Calculated properties

- ScAu8Zn4 (I4/mmm, #139): r2SCAN calculated band gap including spin-orbit coupling 0.00 eV
- YAg2Cl5 (C2/c, #15): r²SCAN+SOC spin splitting of the valence band 0.00 meV, linear-in-k valence-band spin-splitting parameter 0.00 eV Å, conduction band spin-splitting energy 0.00 meV, k-linear conduction-band spin-splitting coefficient 0.00 eV Å
- Yb4Ni6Al23 (C2/m, #12): r2SCAN imaginary part of the dielectric constant due to interband transitions at 0.5 eV 87, imaginary part of the dielectric constant due to interband transitions at 0.75 eV 58, imaginary part of the dielectric constant due to interband transitions at 1 eV 41, imaginary part of the dielectric constant due to interband transitions at 1.25 eV 32, imaginary part of the dielectric constant due to interband transitions at 1.5 eV 31, imaginary part of the dielectric constant due to interband transitions at 2 eV 25
- LaCeCu2O2Se2 (P4mm): r2SCAN total magnetic moment per atom 0.12 μB per atom
- Ti2NbC (C2/m, #12): r2SCAN shear modulus G 56.6 GPa, elastic modulus (E) 152 GPa, Poisson's ratio (μ) 0.34, crystal density 5.83 g cm⁻³, bulk modulus 156 GPa, Ranganathan–Ostoja-Starzewski anisotropy index 3.9
- Li2CrP2O7 (P21, #4): r²SCAN+U magnetic moment at the Cr site 3.10 μ_B
- SrCaSi2P4 (I-4, #82): r2SCAN calculated direct-gap volume deformation potential aV 6.04 eV, bulk modulus 52.5 GPa
- BaScO2F (P4/mmm, #123): r2SCAN pressure coefficient of the band gap dE_g/dP 21.4 meV/GPa, calculated change in band gap per unit volumetric strain -2.75 eV, calculated direct-gap volume deformation potential aV -2.13 eV, bulk modulus 128 GPa